compound & symmetry & theory & crystallographic density D$_{x}$ [g/cc] & energy relative to the most stable decomposition products [meV per atom] & cohesive energy per atom [eV/atom] & N(E$_{F}$) [per eV per atom] \\
\hline
Sc6Ge & C2/m & r²SCAN & 3.46 & 66 & 4.29 & 0.78 \\
La$_{3}$ScAs$_{4}$ & No. 164 & r2SCAN+rVV10 & 5.84 & 58 & 5.36 & 0.07 \\